DFT results

gas-phase abstraction Ru(cymene)(chd) + OH → Ru(cyclo[CH2CHCHCHCHCH])(cymene) + H2O, chd: 1,3-cyclohexadiene, cymene: p-cymene | transition-state theory with Eckart tunneling on ωB97M-V//ωB97X-D3(BJ) (remark: not checked against measurements; overstated, as the saddle lies below the reactants) | log10 of the rate constant in cm³ molecule⁻¹ s⁻¹ (100 °C, high-pressure limit) -11.9 | log10 of the rate constant in cm³ molecule⁻¹ s⁻¹ (200 °C, high-pressure limit) -12.2 | log10 of the rate constant in cm³ molecule⁻¹ s⁻¹ (300 °C, high-pressure limit) -12.3 | log10 of the rate constant in cm³ molecule⁻¹ s⁻¹ (400 °C, high-pressure limit) -12.4
α-aluminum(III) oxide, Ga_Al–Mg_Al, charge -1 | r²SCAN (remark: such values missed their lab check) | initial-state O 1s binding-energy shift from the perfect crystal (one atom 1.4 Å from the defect's centre, the lower in value of 2 sorts there) -0.93 eV | initial-state O 1s binding-energy shift from the perfect crystal (one atom 1.4 Å from the defect's centre, the higher in value of 2 sorts there) -0.66 eV | initial-state O 1s binding-energy shift from the perfect crystal (one atom 2.3 Å from the defect's centre, the lower in value of 2 sorts there) -0.88 eV | initial-state O 1s binding-energy shift from the perfect crystal (one atom 2.3 Å from the defect's centre, the higher in value of 2 sorts there) -0.40 eV | initial-state O 1s binding-energy shift from the perfect crystal (one atom 2.6 Å from the defect's centre, the lower in value of 2 sorts there) -0.98 eV | initial-state O 1s binding-energy shift from the perfect crystal (one atom 2.6 Å from the defect's centre, the higher in value of 2 sorts there) -0.15 eV
isolated F adatom on the bare RuO₂(110) surface | transition-state theory on r²SCAN+rVV10 with rev-vdW-DF2's prefactor (remark: this method missed its lab check on barriers; the slab's magnetism may be an artefact) | rate per path of hopping in the easiest direction (25 °C) 2.6e-08 s⁻¹ | rate per path of hopping in the easiest direction (100 °C) 0.00031 s⁻¹ | rate per path of hopping in the easiest direction (250 °C) 14 s⁻¹ | rate per path of hopping in the easiest direction (400 °C) 5100 s⁻¹
hydroxylated m-ZrO₂(1̄11) (4.5 bridging OH nm⁻²), reaction O-H* + SiH(NMe2)3 → O-SiH(NMe2)2* + HNMe2 (first ligand exchange), 1.33 nm² cell | RPBE//r²SCAN+rVV10 (remark: r2SCAN+rVV10 missed its lab check on barriers; a more strongly bound state lies off this path) | activation barrier (largest rise from a minimum to a saddle) 1.20 eV